{"formula": "ordered AlP₀.₅As₀.₅", "sg": "F4̄3m, cubic", "xc": "GGA-PBEsol", "me* [mₑ]": 0.31}
{"formula": "Sn₃N₄ (tin(IV) nitride)", "sg": "P31c, trigonal", "xc": "PET-OMat-S (machine-learned potential)", "lowest q = 0 optical phonon frequency ν_opt (minus sign if imaginary) [cm^-1]": 38.41}
{"formula": "ordered AlTe₀.₅Se₀.₅", "sg": "P6̄m2, hexagonal", "xc": "LDA", "remark": "without LO-TO splitting", "ω_max(Γ) [cm^-1]": 458}
{"formula": "TiSi2O6", "sg": "C222", "xc": "PET-OMat-S+D3(BJ) (machine-learned potential)", "volume per atom [Å³/atom]": 16}